Calculated properties

According to r2SCAN-D4/SMD//B3LYP-D4, the aqueous cleavage of the Si-C bond of Si(CH3)3-CH3 (a cluster model of a low-k organosilicate) by HF (3 further explicit waters, etchant at 1 mol/L, direct path with no adduct) (remark: this method missed its lab check) has a relative Gibbs energy of the pre-reactive complex (25 °C, separated reactants as zero) of 26.0 kJ mol⁻¹, a Gibbs free energy of the first transition state (H transfer) relative to the separated reactants at 25 °C of 150.2 kJ mol⁻¹, a Gibbs free energy of the intermediate (bond intact) relative to the separated reactants at 25 °C of 142.8 kJ mol⁻¹, a Gibbs energy of the second transition state relative to the separated reactants (Si-F forms and Si-C breaks, 25 °C) of 150.5 kJ/mol and a Gibbs free energy of the product complex relative to the separated reactants at 25 °C of -89.2 kJ mol⁻¹.
At the LC-ωPBE-D3(BJ)/SMD//B3LYP-D4 level, Si–O bond cleavage in Si(OSiH₃)₂(OH)-OSiH₃ (SiO₂ cluster model) by HF₂⁻ and NH₄⁺ in aqueous solution (3 additional explicit water molecules, 1 M preassociated etchant, associative pathway) (remark: this method missed its lab check) shows a relative Gibbs energy of the pre-reactive complex (25 °C, separated reactants as zero) of 20.7 kJ mol⁻¹, a relative Gibbs energy of TS1 (Si-F formation, 25 °C, separated reactants taken as zero) of 61.0 kJ mol⁻¹, a ΔG of the first intermediate (adduct) vs. separated reactants at 25 °C of 41.1 kJ mol⁻¹, a relative free energy of the second transition structure (H transfer) at 25 °C, with the sum of the isolated reactants set to zero of 45.6 kJ mol⁻¹, a Gibbs free energy change from the separated reactants to the second intermediate, an adduct, at 25 °C of 42.3 kJ mol⁻¹ and a G_rel of the 3rd TS (Si-O bond-breaking step, T = 25 °C, zero at isolated reactants) of 54.0 kJ mol⁻¹.
At the ωB97M-V/SMD//B3LYP-D4 level, the aqueous cleavage of the Si-C bond of Si(CH2SiH3)2(OH)-CH2SiH3 (a cluster model of SiC or SiCO) by water (3 further explicit waters, in pure water, direct path with no adduct) (remark: this method missed its lab check) shows a relative Gibbs energy of the pre-reactive complex (25 °C, separated reactants as zero) of 12.9 kJ mol⁻¹, a Gibbs energy of the transition state relative to the separated reactants (Si-O forms, Si-C breaks and H transfer, 25 °C) of 183.3 kJ/mol and a Gibbs free energy of the product complex relative to the separated reactants at 25 °C of -73.9 kJ mol⁻¹.
According to DLPNO-CCSD(T)/CBS//B3LYP-D4 plus ωB97M-V/SMD solvation, the aqueous cleavage of the Ge-H bond of GeF3-H by HF2⁻ (3 further explicit waters, etchant at 1 mol/L, associative path) (remark: this method missed its lab check) has a relative Gibbs energy of the pre-reactive complex (25 °C, separated reactants as zero) of 34.2 kJ mol⁻¹, a ΔG of the first intermediate (adduct) vs. separated reactants at 25 °C of -11.9 kJ mol⁻¹, a ΔG‡ of TS2 (Ge–F bond making with H transfer, 25 °C) measured from the separated reactants of 5.9 kJ mol⁻¹, a Gibbs free energy change from the separated reactants to the second intermediate, an adduct, at 25 °C of 6.4 kJ mol⁻¹, a Gibbs energy of the third transition state relative to the separated reactants (Ge-H breaks and H transfer, 25 °C) of 57.4 kJ/mol and a Gibbs free energy of the product complex relative to the separated reactants at 25 °C of -57.1 kJ mol⁻¹.
At the r2SCAN-D4/SMD//B3LYP-D4 level, the aqueous cleavage of the Si-As bond of Si(OH)3-AsH2 (a cluster model of arsenic-doped silicon) by water (associative route in pure H₂O, 3 explicit waters in addition to the reactants) (remark: this method missed its lab check) shows a relative Gibbs energy of the pre-reactive complex (25 °C, separated reactants as zero) of 4.7 kJ mol⁻¹, a ΔG of the first intermediate (adduct) vs. separated reactants at 25 °C of 56.4 kJ mol⁻¹, a relative free energy of TS2 at 25 °C (Si-As cleavage, separated reactants taken as zero) of 68.5 kJ mol⁻¹, a ΔG(separated reactants → Int2) at 25 °C, with the bond cleaved and a new substituent on the central atom of 50.8 kJ mol⁻¹ and a Gibbs free energy of the product complex relative to the separated reactants at 25 °C of -68.0 kJ mol⁻¹.
At the ωB97M-V/SMD//B3LYP-D4 level, Si–O bond cleavage by HF in the low-k organosilicate cluster model Si(CH₃)(OH)₂-OH in aqueous solution (3 extra explicit H2O, [etchant] = 1 M, associative pathway) (remark: this method missed its lab check) shows a relative Gibbs energy of the pre-reactive complex (25 °C, separated reactants as zero) of 18.7 kJ mol⁻¹, a G_rel of the Si–F bond-forming, H-transfer transition state TS1 (25 °C, zero at separated reactants) of 73.7 kJ mol⁻¹, a ΔG of the first intermediate (adduct) vs. separated reactants at 25 °C of 67.6 kJ mol⁻¹, a Gibbs free energy change from the separated reactants to the second intermediate, an adduct, at 25 °C of 30.6 kJ mol⁻¹, a Gibbs free energy change for forming the third intermediate (adduct) from the isolated reactants at 25 °C of 27.8 kJ mol⁻¹ and a Gibbs free energy of the product complex relative to the separated reactants at 25 °C of -4.9 kJ mol⁻¹.
At the r2SCAN-D4/SMD//B3LYP-D4 level, the aqueous cleavage of the Si-O bond of Si(OH)3-OAl(OH)3⁻ (a cluster model of a silicate of Al) by F⁻ (3 extra explicit H2O, [etchant] = 1 M, associative pathway) (remark: this method missed its lab check; continuum solvation is poor at so high a charge; includes the metal's uptake of water; the metal may hold too few waters; forms with a further bridge, which can be much lower, were left out) shows a relative Gibbs energy of the pre-reactive complex (25 °C, separated reactants as zero) of 5.8 kJ mol⁻¹, a relative Gibbs energy of TS1 (Si-F formation, 25 °C, separated reactants taken as zero) of 55.3 kJ mol⁻¹, a Gibbs free energy of the intermediate (adduct) relative to the separated reactants at 25 °C of 52.0 kJ mol⁻¹, a free energy at 25 °C of the transition state TS2 for Si–O cleavage with 2-fold H transfer relative to the reactants at infinite separation of 86.1 kJ mol⁻¹ and a Gibbs free energy of the product complex relative to the separated reactants at 25 °C of 41.3 kJ mol⁻¹.
At the PBE0-D3(BJ)/SMD//B3LYP-D4 level, the aqueous cleavage of the Si-C bond of Si(OH)3-CH2NH2 (a cluster model of a low-k film, as made or after a plasma) by water (associative route in pure H₂O, 3 explicit waters in addition to the reactants) (remark: this method missed its lab check) shows a relative Gibbs energy of the pre-reactive complex (25 °C, separated reactants as zero) of -5.1 kJ mol⁻¹, a relative Gibbs energy of TS1 (Si-O formation, 25 °C, separated reactants taken as zero) of 45.9 kJ mol⁻¹, a Gibbs free energy of the intermediate (adduct) relative to the separated reactants at 25 °C of 21.9 kJ mol⁻¹, a ΔG(isolated reactants → transition state 2) for Si–C cleavage accompanied by H transfer at 25 °C of 101.5 kJ mol⁻¹ and a Gibbs free energy of the product complex relative to the separated reactants at 25 °C of -108.3 kJ mol⁻¹.